Calculated properties

Compound & System & Theory & Remark & Quadrupole coupling C_Q of ¹⁷O [MHz] & Field-gradient asymmetry η \\
\hline
amorphous indium gallium zinc oxide with an atomic ratio of In:Ga:Zn = 1:4:1 & O atom (bonded to 1 In and 2 Ga at 1.84 to 2.17 Å), quenched structure 5, no defects & r²SCAN & such values missed their lab check; a learned potential made the glass & 6.22 & 0.21 \\